Ta5Ru6Pt in Immm
functional: r²SCAN
shortest Ta–Ru bond length: 2.61 Å
shortest Ta–Pt bond length: 2.82 Å

tetragonal SrMgIn2Ga in I-4m2
functional: r²SCAN
shortest In–Ga bond length: 2.85 Å
shortest Mg–In bond length: 2.85 Å
shortest Sr–In bond length: 3.54 Å

monoclinic CaLa5Sb6 in C2/m
functional: r2SCAN+rVV10
shortest La–Sb bond length: 3.25 Å
shortest Ca–Sb bond length: 3.26 Å

tetragonal IrPt4 in I4/m
functional: r²SCAN
NN Pt–Pt separation: 2.75 Å
shortest Ir–Pt bond length: 2.76 Å

triclinic C11H15BO3 in P-1
functional: r2SCAN+rVV10
shortest H–O bond length: 0.98 Å
shortest C–H bond length: 1.08 Å
shortest C–O bond length: 1.23 Å
shortest B–O bond length: 1.36 Å
NN C–C separation: 1.38 Å

trigonal TlAgTeF6 in P3
functional: r²SCAN
shortest Te–F bond length: 1.95 Å
shortest Ag–F bond length: 2.33 Å
shortest Tl–F bond length: 2.78 Å

orthorhombic Sc2Pt in Pnma
functional: r²SCAN
shortest Sc–Pt bond length: 2.68 Å

SmYO2(O2) in Cm
functional: r²SCAN
NN O–O separation: 1.49 Å
shortest Y–O bond length: 2.26 Å
shortest Sm–O bond length: 2.29 Å

orthorhombic MgNiMnO(PO4)2 in Pnma
functional: r2SCAN+U
shortest P–O bond length: 1.50 Å
shortest Mn–O bond length: 1.72 Å
shortest Ni–O bond length: 2.00 Å
shortest Mg–O bond length: 2.09 Å

Mg5Hf3 in P4/mmm
functional: r²SCAN
NN Hf–Hf separation: 3.11 Å
NN Mg–Mg separation: 3.11 Å

tetragonal Zr2Pd2Cu2InGa in P-4m2
functional: r²SCAN
shortest Pd–Ga bond length: 2.72 Å
shortest Zr–Pd bond length: 2.72 Å
shortest Zr–Cu bond length: 2.73 Å
shortest Cu–In bond length: 2.82 Å

Pd2AgZn in P4/mmm
functional: r²SCAN
shortest Pd–Zn bond length: 2.59 Å
shortest Pd–Ag bond length: 2.83 Å

Na8I3Br4 in C2/m
functional: r2SCAN+rVV10
shortest Na–Br bond length: 2.98 Å
shortest Na–I bond length: 3.06 Å

tetragonal CaFeAuP in P4/nmm
functional: r²SCAN
shortest Fe–P bond length: 2.31 Å
NN Au–Au separation: 2.71 Å
shortest Ca–P bond length: 3.03 Å

tetragonal Y5Bi4S in I4/m
functional: r2SCAN+rVV10
shortest Y–S bond length: 2.91 Å
shortest Y–Bi bond length: 3.07 Å

KSnH in P21/m
functional: r2SCAN+rVV10
shortest Sn–H bond length: 1.81 Å
shortest K–H bond length: 2.68 Å

Li2SrNpCl8 in P2/m
functional: r2SCAN+rVV10
shortest Li–Cl bond length: 2.38 Å
shortest Np–Cl bond length: 2.56 Å
shortest Sr–Cl bond length: 2.79 Å

La2Mn3Sn5 in Ibam
functional: r²SCAN
shortest Mn–Sn bond length: 2.64 Å
shortest La–Sn bond length: 3.29 Å

orthorhombic Ba3Zn2(BO3)3F in Pnma
functional: r²SCAN
shortest B–O bond length: 1.37 Å
shortest Zn–O bond length: 1.90 Å
shortest Ba–F bond length: 2.58 Å
shortest Ba–O bond length: 2.73 Å

orthorhombic Ti6AuC4 in Cmcm
functional: r²SCAN
shortest Ti–C bond length: 2.07 Å
shortest Ti–Au bond length: 2.58 Å

tetragonal MgPt2Cu in P4/mmm
functional: r²SCAN
shortest Mg–Pt bond length: 2.70 Å
shortest Pt–Cu bond length: 2.70 Å

orthorhombic Sr3MgAl in Cmcm
functional: r²SCAN
shortest Sr–Mg bond length: 3.49 Å
shortest Sr–Al bond length: 3.50 Å

YNi9Si3 in C2/m
functional: r²SCAN
shortest Ni–Si bond length: 2.30 Å
shortest Y–Ni bond length: 2.81 Å

tetragonal AgIrF6 in I-4m2
functional: r²SCAN
shortest Ir–F bond length: 1.84 Å
shortest Ag–F bond length: 2.70 Å

orthorhombic La3Tl2Sn5 in Cmmm
functional: r²SCAN
NN Sn–Sn separation: 3.02 Å
shortest La–Sn bond length: 3.32 Å
shortest Tl–Sn bond length: 3.33 Å

TiMoZn2 in P4/mmm
functional: r²SCAN
shortest Ti–Mo bond length: 2.65 Å
NN Zn–Zn separation: 2.65 Å

hexagonal Nb3InB2 in P63/mmc
functional: r²SCAN
shortest Nb–B bond length: 2.22 Å
shortest Nb–In bond length: 3.05 Å

TbMg in Pm-3m
functional: r²SCAN
shortest Tb–Mg bond length: 3.29 Å

trigonal Hg2Pt3SnS6 in P-3m1
functional: r²SCAN
shortest Pt–S bond length: 2.36 Å
shortest Sn–S bond length: 2.60 Å
shortest Hg–Pt bond length: 2.87 Å

rhombohedral NaBiSe2 in R-3m
functional: r2SCAN+rVV10
shortest Bi–Se bond length: 2.95 Å
shortest Na–Se bond length: 3.01 Å

orthorhombic Dy3NiSi2 in Pnma
functional: r²SCAN
shortest Ni–Si bond length: 2.43 Å
shortest Dy–Ni bond length: 2.79 Å

RbK2MnS4 in I-42m
functional: r2SCAN+rVV10
shortest Mn–S bond length: 2.11 Å
shortest K–S bond length: 3.03 Å
shortest Rb–S bond length: 3.40 Å